Calculated properties

Compound  Space group  Functional  log-log slope of magnetic moment versus volume  Bulk modulus under hydrostatic loading [GPa]
CoPd  #51  r²SCAN  0.17  188